Q: What does PBEsol give for the (11-20) surface plane of PtSeTe (P3m1) (5.9 Å film)?
A: The calculated band gap Eg is 0.0 eV.